Al5Pd4Co (P4/mmm) was studied in MACE-MPA-0 (machine-learned potential), where its lowest optical phonon at the zone centre (negative if imaginary) equals 60.53 cm⁻¹.

C2H7ClN4O5 (P21/c) was studied in r²SCAN+D3(BJ), where its lowest optical phonon at the zone centre (negative if imaginary) equals 53.41 cm⁻¹.

AlNb3ZrN5 (Imm2) was studied in PET-OMat-S (machine-learned potential), where its lowest optical phonon at the zone centre (negative if imaginary) equals 68.74 cm⁻¹.

ZrHf3O8 (I-42m) ((001) plane strained biaxially by -1%) was studied in PBEsol, where its lowest optical phonon at the zone centre (negative if imaginary) equals 71.81 cm⁻¹, its mean electronic relative permittivity equals 5.276, its long-wavelength refractive index (mean over directions) equals 2.297 and its birefringence (extraordinary less ordinary index) equals -0.093.

Within PET-OMAD-S (machine-learned potential), In2AlNAs2 (P-3m1) is found to have a lowest optical phonon at the zone centre (negative if imaginary) of 74.52 cm⁻¹.

PbRhSc (Pnma) was studied in MACE-MPA-0 (machine-learned potential), where its lowest optical phonon at the zone centre (negative if imaginary) equals 55.60 cm⁻¹.

Within PET-OMat-S (machine-learned potential), Ni6Ga2Cd (C2/m) is found to have a lowest optical phonon at the zone centre (negative if imaginary) of -52.46 cm⁻¹.

Within MACE-MPA-0 (machine-learned potential), Ga3Al3Mg2Fe (P-62m) is found to have a lowest optical phonon at the zone centre (negative if imaginary) of 51.35 cm⁻¹.